Simulation summary

We ran DFT (r2SCAN) on SrNb₂Se₆ [C2/m, monoclinic] and found that its average distance from the Se site to its first coordination shell is 2.546 Å.